DFT results

| compound | space group | functional | magnetic moment [μB per atom] |
|---|---|---|---|
| Na3As-type potassium arsenide | P6₃/mmc | HSE06 | 0.00 |